DFT results

RuO3(a) → RuO2(a) + O(a) on the Ru(10-11) facet
functional: rev-vdW-DF2
remark: this method puts whole depositions too far uphill
reaction energy at infinite separation of the adsorbed species: -1.32 eV